DFT results

## bromellite (BeO), interstitial S (S_i) diffusion, path: the lowest for long-range travel, charge -2
DFT (r2SCAN) results
remark: a rival form or path lies close; it may have changed its form; not checked against measurements
hopping barrier for (001) biaxial strain of +2%: 3.197 eV